According to DFT (LDA), half-Heusler HfIrAs has a V/N of 18 Å³ per atom.